First-principles data

We ran r²SCANh on AlSr3PO3 (#194) and found that its calculated band gap is 1.77 eV.